crystal; symmetry; case; functional; remark; result
the gas-phase dissociation AuMe → Au + CH3; -; -; r2SCAN-D4//ωB97X-D3(BJ); not checked against measurements; BDE(0 K) 2.71 eV
anatase TiO2; I41/amd; Mg on Ti's site next to a vacancy of O, in its lowest form at each charge; DFT-r2SCAN; not checked against measurements; "V_rel (q = 0) 4.4 Å³; rate of change of formation energy with (001) in-plane biaxial tensile strain at charge 0 -43 meV/%; strain sensitivity of the defect formation energy under [100] uniaxial tensile stress, signed minimum over orientations (q = 0) -53 meV/%; highest slope of formation energy vs. tensile strain among defect orientations, uniaxial stress along [100], charge 0 18 meV/%"
gaseous Hf(SH)4; -; name: tetrakis(sulfanyl)hafnium; ωB97X-D3(BJ); -; zero-point vibrational energy 0.961 eV
4H-carborundum; P63mc, #186; Si-site Cu (Cu_Si), 4H polytype, charge +1, spin 1, on the hexagonal site of Si, about C1 symmetry, nucleus: Cu with 4 C at 2.00 to 2.02 Å, part of the defect, 2.01 Å from the atom with the most spin; r2SCAN on HSE06 geometries; not checked against measurements; ⁶³Cu quadrupole coupling constant CQ -34.2 MHz